crystal, symmetry, theory, magnetic moment per atom [μ_B/atom]
Ba3AlP3, Cmce, DFT-r2SCAN, 0.00